{"compound": "SrTiO3(100) on BaO2(001)", "method": "r2SCAN+rVV10", "work of separation [J/m²]": 1.47, "shortest distance across [Å]": 2.05, "interface dipole [eV]": 0.897}
{"compound": "AuI(001) covered by AlAs(110)", "method": "r2SCAN+rVV10 with HSE06 band edges", "valence offset (film less substrate) [eV]": -0.456, "conduction offset (film less substrate) [eV]": -0.578}
{"compound": "GaGeTe(0001) on ZnSe(111)B, fit 2", "method": "r2SCAN+rVV10", "work of separation [J/m²]": 0.447, "shortest distance across [Å]": 2.63, "interface dipole [eV]": -0.853}
{"compound": "F-43m VFeSb(110) on Ia-3d Y3Al5O12(110)", "method": "r2SCAN+rVV10", "work of separation [J/m²]": 1.96, "shortest distance across [Å]": 1.86, "interface dipole [eV]": 0.924}
{"compound": "NaNiSbO4", "space_group": "P2/c", "method": "r²SCAN", "calculated least direct gap [eV]": 2.14}
{"compound": "SiO2(001) (I-42d) covered by Sc2O3(100), fit 2", "method": "r2SCAN+rVV10 with HSE06 band edges", "valence offset (film less substrate) [eV]": 1.38, "conduction offset (film less substrate) [eV]": -0.761}
{"compound": "GeTh2", "space_group": "No. 140", "method": "r²SCAN", "energy of formation [eV/atom]": -0.64}
{"compound": "interface between Ag(001) and rhombohedral trifluoride-structured AlF3(11−20)", "method": "r2SCAN+rVV10", "remark": "this method failed a lab check: a work of adhesion's change between two substrates", "work of separation [J/m²]": 0.300, "work of adhesion (at most twice the metal's surface energy) [J/m²]": 0.296, "contact angle [degrees]": 140}
{"compound": "monolayer WSSe (S side down) on TaS2", "method": "r2SCAN+rVV10 with HSE06 band edges", "remark": "this method failed a lab check: a barrier's change between two contacts, against spectra", "electron barrier [eV]": 1.79, "hole barrier [eV]": 0.140}
{"compound": "Pnma Nb2C(011) on Pnnm RuAs2(010)", "method": "r2SCAN+rVV10", "remark": "this method failed a lab check: work of separation", "work of separation [J/m²]": 2.83}
{"compound": "CuPd(110) on NaF(001) (rock salt structure)", "method": "r2SCAN+rVV10", "spacing [Å]": 2.67}
{"compound": "bismuth copper oxytelluride (BiCuOTe)", "space_group": "No. 129", "method": "r²SCAN", "net moment [μB/atom]": 0.00}
{"compound": "Fm-3m ZrN(100) on Immm K2PtS2(001)", "method": "r2SCAN+rVV10", "remark": "this method failed a lab check: work of separation", "work of separation [J/m²]": 0.464}
{"compound": "Ge(111) covered by SrIn2P2(0001)", "method": "r2SCAN+rVV10 with HSE06 band edges", "valence offset (film less substrate) [eV]": -0.291, "conduction offset (film less substrate) [eV]": 0.0410}
{"compound": "Pt(100)/CaPtO3(010) interface, fit 2", "method": "r2SCAN+rVV10 with HSE06 band edges", "remark": "this method failed a lab check: a barrier's change between two metals on one substrate", "electron barrier [eV]": 2.08, "hole barrier [eV]": 1.03}
{"compound": "fluorite-type cobalt disilicide", "space_group": "No. 225", "method": "r²SCAN", "energy given off on taking up solid Al [eV per Al atom]": 0.11, "mass that the first step takes up as Al [%]": 43.0}
{"compound": "FePt(101) on BeO2H2(101)", "method": "r2SCAN+rVV10", "shortest distance across [Å]": 1.99, "interface dipole [eV]": 1.50}
{"compound": "Cu(110) on SiC(110) (F-43m)", "method": "r2SCAN+rVV10", "remark": "this method failed a lab check: work of separation", "work of separation [J/m²]": 2.79}
{"compound": "Ag(111) on AlAsO4(01-12), fit 3", "method": "r2SCAN+rVV10", "shortest distance across [Å]": 2.21}
{"compound": "BiGaO3(001) covered by K3OI(100)", "method": "r2SCAN+rVV10 with HSE06 band edges", "valence offset (film less substrate) [eV]": 0.418, "conduction offset (film less substrate) [eV]": -0.168}
{"compound": "GaAsP (P content 62.5%)–AlGaAs (Al content 68.75%) heterointerface on a (001) GaAs substrate", "method": "HSE06 + spin-orbit coupling", "electron barrier from the first layer into the second [eV]": 0.0458, "hole barrier from the first layer into the second [eV]": 0.227, "calculated first layer's gap [eV]": 1.68, "calculated second layer's gap [eV]": 1.95}
{"compound": "interface between In(101) and trigonal boria-structured B2O3(01−11)", "method": "r2SCAN+rVV10", "remark": "this method failed a lab check: a work of adhesion's change between two substrates", "work of separation [J/m²]": 0.240, "work of adhesion (at most twice the metal's surface energy) [J/m²]": 0.243, "contact angle [degrees]": 122}
{"compound": "BiOCl on MoO3", "method": "r2SCAN+rVV10 with HSE06 band edges", "electron barrier from the lower sheet into the upper [eV]": 1.91}
{"compound": "Er(10-11)/c-BN(110) interface", "method": "r2SCAN+rVV10 with HSE06 band edges", "remark": "this method failed a lab check: a barrier's change between two metals on one substrate; 4f levels left out", "electron barrier [eV]": 2.67, "hole barrier [eV]": 3.12}